DFT results

Compound, Symmetry, System, Theory, Mean distance to the nearest neighbour [Å], Mean distance from the Ru site to its 12 nearest neighbours [Å]
tetragonal Fe₂Ru₉Cu, "P4/mmm, no. 123", in the unit cell of Fe₂Ni₉Cu, GGA-PBEsol, 2.441, 2.464